We ran PBEsol on HSE06 geometries on a C substitutional on Al neighboring a Ga substitutional on Al in alpha-Al2O3 (R-3c, #167) (charge +2, spin 1/2, about C1 symmetry, nucleus: Al with 6 O at 1.86 to 2.02 Å, 2.02 Å from the atom with the most spin) and found that its quadrupole coupling eQVzz/h of ²⁷Al is 3.50 MHz and its net spin on the atom (in its Voronoi cell) is -0.004 electrons.
We ran r²SCAN on HSE06 geometries on a Ga substitutional on Al neighboring a N vacancy in wurtzite AlN (P63mc, #186) (charge +2, spin 1/2, about Cs symmetry, nucleus: Al with 3 N at 1.83 to 1.84 Å, 3.39 Å from the atom with the most spin, mean of 2 alike) and found that its quadrupole coupling eQVzz/h of ²⁷Al is 23.6 MHz and its net spin on the atom (in its Voronoi cell) is 0.179 electrons.